Computed values

## TiWMn2 (space group Fm-3m)
DFT (r2SCAN) results
ΔE_f: -0.08 eV per atom

## triclinic MgWO4·H2O (space group P-1, no. 2)
DFT (r2SCAN) results
density: 4.80 g cm⁻³
energy above the lowest-energy combination of other phases: 35 meV atom⁻¹
cohesive energy (E_coh): 5.26 eV per atom